ZrNiSi₂(100) surface (space group Pmn2₁, no. 31), t_film = 5.8 Å
functional: DFT (PBE)
density of states within about 0.2 eV of the Fermi energy: 0.647 states/eV per atom